First-principles data

Q: What does r2SCAN with HSE06 band edges give for antisite As on the Zn sublattice in chalcopyrite zinc germanium arsenide (remark: further charges may be stable)?
A: The unpaired electrons (charge +2) is 1, the unpaired electrons (charge +1) is 0.00 and the unpaired electrons (charge -1) is 0.00.

Task: estimate the r2SCAN with HSE06 band edges result for Se vacancy in Be5Te3Se2 in I-4m2.
Answer: unpaired electrons (charge +2) 0.00, unpaired electrons (charge +1) 1 and unpaired electrons (charge 0) 0.00